| Crystal | Space group | Case | Functional | Remark | Result |
|---|---|---|---|---|---|
| surface reaction CH₃C(O)N_ads → CH₃CN_ads + O_ads on single-crystal Cu(111) | - | - | harmonic transition-state theory on rev-vdW-DF2 | this method missed its lab check on barriers | log10 of the forward rate constant in s⁻¹ (200 °C) 1.5; log10 of the forward rate constant in s⁻¹ (300 °C) 3.5; log10 of the forward rate constant in s⁻¹ (400 °C) 4.9; log10 of the backward rate constant in s⁻¹ (300 °C, per site at unit coverages) 9.6 |
| gas-phase dissociative ionization e⁻ + TaF4(NHMe) → TaF3(NHMe)⁺ + F + 2 e⁻ | - | - | PBE0-D3(BJ)//ωB97X-D3(BJ) | not checked against measurements | thermochemical threshold energy at 0 K 12.59 eV |
| 4H-SiC | - | complex of B substituting for Si and As substituting for Si, lowest formation energy configuration for each q | HSE | not checked against measurements | lowest principal value of the elastic dipole (positive if it expands the crystal) (charge 0) -7.0 eV; middle principal value of the elastic dipole (positive if it expands the crystal) (charge 0) -7.0 eV; highest principal value of the elastic dipole (positive if it expands the crystal) (charge 0) -6.4 eV |
| the gas-phase reaction ZrCl3(NEtMe) → ZrCl3(NHMe) + C2H4 | - | - | ωB97M-V//PBE0-D3(BJ) | not checked against measurements | reaction enthalpy at 298 K 88.3 kJ/mol; Gibbs energy of reaction at 298 K and 1 bar 39 kJ/mol; Gibbs energy of reaction at 500 K and 1 bar 4 kJ/mol; Gibbs energy of reaction at 700 K and 1 bar -30 kJ/mol |
| gaseous SnO(OH) | - | name: hydroxooxotin | ωB97X-D3(BJ) | - | zero-point energy 0.396 eV |
| β-Si₃N₄ | #176 | silicon–nitrogen divacancy, charge 0, spin 1/2, on the N site with 3 Si at a mean 1.73 Å, about Cs symmetry, nucleus: N with 3 Si at 1.70 to 1.75 Å, 2.7 Å from the atom with the most spin, mean of 2 alike | r2SCAN on HSE06 geometries | in a test radical the isotropic part was over 25% off the all-electron value | isotropic ¹⁴N hyperfine coupling a 7.00 MHz; axial ¹⁴N hyperfine coupling b (A∥ = a + 2b) 2.73 MHz |
| an extra Pb atom in organosilicate glass (SiCOH) with two methyl groups to three Si | - | mean over cells' lowest sites | r²SCAN | not checked against measurements; the glass is a bond-switching model | transition level above valence band (+2/+1) 1.98 eV; transition level above valence band (+1/0) 3.42 eV |
| a-SiBCN containing 8 at.% H (Si₂₈B₂₄N₅₄C₈H₁₀ cell) | - | reaction B-N + HF → B-F + H-N of one molecule with one B-N bond, at one 1.45 Å bond picked for a low transition state and for a low product, with the attacked B bonded to 3 N, and the leaving N to 1 H and 2 B at angles of 104° and 118° to the bond | PBE0-D3(BJ) on r2SCAN+rVV10 geometries | the glass is a bond-switching model; this glass's gap and easiest reactions may be those of defects; the attacked bond doesn't fully break | computed gap of the cell at Γ (in the product) 4.14 eV |
| Al(CH₃)₂Cl₂* → Al(CH₃)Cl₂* + CH₃* on Al-terminated RuAl(100) | - | - | RPBE//rev-vdW-DF2 | this method puts whole depositions too far uphill | reaction energy (each species adsorbed separately) -0.49 eV |
| amorphous WO₃ with 4.1 OH/nm² (model of the native oxide on W) | - | reaction Hf(NMe2)4 → HfC8H24N4(H2)* (in which the surface's O-H bond parts, with what it took from the surface in brackets; Hf(NMe2)4 = tetrakis(dimethylamido)hafnium) at a full inhibitor layer of (dimethylamino)trimethylsilane (bound by SiMe3(NMe2) + H* → SiC3H9* + C2H7N; 2.7 per nm²), 1.46 nm² supercell, gas pressure 10 Pa | transition-state theory on HSE06-D3(BJ)//r2SCAN+rVV10 | not checked against measurements; a higher saddle may lie on the way; from a constrained structure, not a true saddle; one patch of a glass that a learned potential made; with estimated vibrations | log10 of the rate constant of the reaction from the adsorbed state in s⁻¹ (250 °C) -21.2 |
| low-density amorphous InGaZnO₄ (5.24 g/cm³) | - | O atom (bonded to 2 In and 2 Zn; 3.00 Å from the defect) at interstitial H (charge -1; as H on metal; nearest metals Zn at 1.6 Å, Zn at 2.6 Å, Ga at 2.7 Å, Zn at 3.1 Å and In at 3.1 Å) | r²SCAN | not checked against measurements; a learned potential made the glass; usually not the lowest form at this charge; without the cell's charged background, about 0.2 eV higher per unit of positive charge; with the core hole its sign may differ | initial-state O 1s binding-energy shift (relative to its element's mean in the defect-free film) -0.12 eV; initial-state O 1s binding-energy shift (relative to the same atom without the defect) -0.30 eV |
| a-SiCN:H with 21 at.% H (modeled as Si₄₆N₃₂C₂₆H₂₈) | - | one H2O molecule, most favorable site in one cell, center to nearest glass atom 2.02 Å before insertion, shortest contact after insertion 1.67 Å for H–H | r2SCAN+rVV10 | not checked against measurements; the glass is a bond-switching model; bonds of the glass change; for the intact gas, which may also react with the glass | solution energy (from the free gas, negative if bound) -1.25 eV; zero-point correction to the solution energy 0.09 eV |
| one Ni atom on free-standing pristine graphene, at 2% biaxial tension | - | - | r2SCAN+rVV10 | not checked against measurements | barrier to pass through the sheet from where it lands 6.86 eV |
| dication [Al(C₂H₇O₇P₂)(H₂O)₄]²⁺ in water | - | octahedral, singlet, ligand bound by 2 phosphoryl O, protonated at alcohol O and phosphoryl O ×3; ligand, in any protonation state: 1-hydroxyethane-1,1-diphosphonate | B3LYP-D4/C-PCM with no outer waters | - | O-H bond length of the most positive H 0.976 Å; zero-point energy 586.2 kJ/mol; coordination number of Al 6 |
| aqueous [In(HP2O7)(OH)(H2O)3]⁻ | - | octahedral, singlet, ligand bound by 2 phosphoryl O, protonated at phosphoryl O; ligand, in any protonation state: pyrophosphate | B3LYP-D4/C-PCM with 12 explicit outer waters | - | mean bond length from In to the ligand's phosphoryl O 2.188 Å; mean bond length from In to hydroxide 2.079 Å; mean bond length from In to water 2.256 Å; number of hydrogen bonds donated to the outer waters 6; number of hydrogen bonds accepted from the outer waters 8 |
| atomic N adsorbed on Ru(0001), with a quarter layer of O in hcp hollows (2×2) | - | θ = 0.99 nm⁻² | rev-vdW-DF2 | - | shortest bond from adsorbate N to surface Ru 1.88 Å |